[hybrid DFT (HSE06)] monoclinic Rb2Ag2ZrSe2Te2 (C2), substitutional Ba on the Rb site, on 1 of 8 sublattice sites: energy of substitution = -0.09 eV